crystal & space group & system & experimental value & theory & remark & result \\
\hline
monoclinic AgSr2LaSe4 & P2/m, #10 & - & - & PBEsol & - & hole eff. mass (directional harmonic avg.) 0.519 m_e; Voigt–Reuss–Hill shear modulus 22.44 GPa; Young's modulus (Voigt–Reuss–Hill average) 58.92 GPa; Poisson's ratio (Voigt–Reuss–Hill average) 0.313; longitudinal acoustic velocity (polycrystalline average) 3.854 km/s \\
rhombohedral La2CaSnO6 & R-3, #148 & - & - & PET-OMAD-S (machine-learned potential) & - & minimum optical phonon frequency ω_min at the Γ point (imaginary modes negative) 44.98 cm-1 \\
Pb2ZrTiO6 & Cm & - & - & HSE06 & - & E_f -2.4 eV/atom \\
tetragonal Au5InF8 & I-4m2, #119 & - & - & HISS & - & mean atomic volume 15 Å³ per atom \\
PdCu4Sb & F-43m & at 8 GPa & - & HSE06 & without LO-TO splitting & maximum zone-center phonon frequency (no LO-TO splitting) 351 cm-1 \\
hexagonal Sr2NiAuP2 & P-6m2, #187 & - & - & HISS & - & K0 78 GPa \\
tetragonal Rb2KTcO4 & I-4, #82 & at 5 GPa & - & r²SCAN & - & minimum optical phonon frequency ω_min at the Γ point (imaginary modes negative) 83.12 cm-1; average ε∞ 3.283; mean long-wavelength refractive index 1.812 \\
CsLiCuAgBr4 & C2 & - & - & PBEsol & - & average ε∞ 3.486; mean long-wavelength refractive index 1.867 \\
monoclinic Si2SeS3 & P21, #4 & - & - & LDA & - & hole eff. mass (directional harmonic avg.) 1.720 m_e; maximum zone-centre phonon frequency ω_max of the modelled cell 592.9 cm-1; mixing energy relative to SiS2 and SiSe2 in the P21/c structure 8.226 meV atom⁻¹ \\
CrAlCl6 & R-3 & - & - & PBEsol+U+SOC & doubtful & hole eff. mass (directional harmonic avg.) 0.865 m_e \\
hexagonal GaS & - & shear strain of +1.12% between the [1-100] and [11-20] directions & unstrained GaS (P63/mmc): band gap 2.5 eV & SG4 & - & calculated electronic band gap 1.6 eV \\
trigonal K2AgIrCl6 & P-3m1, #164 & uniaxial strain ∥ [1-100]: +1% & - & Hartree-Fock & - & energy relative to the unstrained structure 0.078 meV atom⁻¹; uniaxial stress (+ tensile, − compressive) 0.089 GPa \\
trigonal NaRhS2 & P-3m1, #164 & uniaxial strain ∥ [11-20]: +2% & - & r²SCAN & - & energy relative to the unstrained structure 2.964 meV atom⁻¹; uniaxial stress (+ tensile, − compressive) 2.676 GPa \\
CaAlAg4 & F-43m & - & - & HSE06 & - & near-Fermi-level density of states (DOS, window half-width ≈ 0.2 eV) 0.450 states/eV per atom \\
hexagonal diamond Sn & - & (0001) plane strained biaxially by -1.5% & Sn (β-Sn, I41/amd): highest zone-centre phonon 126.6 cm⁻¹ (Γ5 mode, zero-pressure value of fit to pressure data, Raman spectroscopy) & PBEsol & without LO-TO splitting & maximum zone-center phonon frequency (no LO-TO splitting) 195 cm-1 \\
monoclinic BaSr3C8 & C2, #5 & - & - & r²SCAN+D3(BJ)-ATM & - & average ε∞ 3.371; mean long-wavelength refractive index 1.836 \\
In2Ga5Sb4As3 & Cm & - & - & PBEsol & - & E_f -0.2 eV/atom \\
rhombohedral W2GaC & R3m, #160 & - & - & PBEsol & - & Debye temperature ΘD from the average sound velocity 350.6 K \\
Al3GaP2As2 & Amm2 & +1.6% uniaxial strain along [100] & - & r²SCAN & - & minimum optical phonon frequency ω_min at the Γ point (imaginary modes negative) 82.76 cm-1; average ε∞ 8.413; mean long-wavelength refractive index 2.900 \\
wurtzite SiGe & P63mc, #186 & - & - & PBEsol on HSE06 bands+SOC & - & direction-averaged μe at room temperature 346.6 cm²/Vs; mobility of electrons within the basal plane at room temperature 442.6 cm²/Vs; mobility of electrons parallel to the c axis at room temperature 154.7 cm²/Vs \\
SrAg4P2 & R-3m & - & - & HISS & doubtful & calculated direct gap Eg,dir 0.212 eV \\
WC-type ZrSe & P-6m2, #187 & - & - & HSE06 & - & mean atomic volume 20 Å³ per atom \\
rhombohedral Ti6VMoC4 & R3m, #160 & - & - & HSE06 & - & E_f -0.7 eV/atom \\
monoclinic CsKBe2Br6 & Cm, #8 & - & - & r²SCAN & - & hole eff. mass (directional harmonic avg.) 2.003 m_e; maximum zone-centre phonon frequency ω_max of the modelled cell 541.1 cm-1; mixing energy relative to CsBeBr3 and KBeBr3 in the Cmc21 structure 2.099 meV atom⁻¹ \\
rhombohedral SrCaCuGa & R3m, #160 & - & - & PBEsol & - & calculated electronic band gap 0.0 eV \\
tetragonal Rb2CdF2I2 & I4/mmm, #139 & (001) plane strained biaxially by -1% & - & HSE06 & - & calculated direct gap Eg,dir 3.670 eV \\
orthorhombic W2AuPd3 & Pmm2, #25 & - & - & r²SCAN+SOC & - & calculated electronic band gap 0.0 eV \\
rhombohedral In7P6Sb & R3m, #160 & - & - & PET-OMAD-S (machine-learned potential) & without LO-TO splitting & maximum zone-center phonon frequency (no LO-TO splitting) 324 cm-1 \\
orthorhombic BaSrAlGe & Amm2, #38 & - & - & LDA & - & near-Fermi-level density of states (DOS, window half-width ≈ 0.2 eV) 0.685 states/eV per atom; average electron speed at the Fermi level 2.391 10⁵ m/s \\
trigonal Ni2CuIn3 & P-3m1, #164 & - & - & HSE12s & - & single-crystal elastic constant C33 187.8 GPa; single-crystal elastic constant C44 41.04 GPa; Poisson's ratio (Voigt–Reuss–Hill average) 0.332; longitudinal acoustic velocity (polycrystalline average) 4.334 km/s; isotropic aggregate VS 2.174 km/s; Debye temperature ΘD from the average sound velocity 290.7 K \\
monoclinic SrCa3Bi6 & C2, #5 & - & - & r²SCAN & - & calculated electronic band gap 0.0 eV \\
LaRhGa & C2/m & - & - & SevenNet-l3i5 (machine-learned potential) & doubtful: it relaxed to a cell whose proportions differ from the given one's by over 8% & mean atomic volume 21 Å³ per atom \\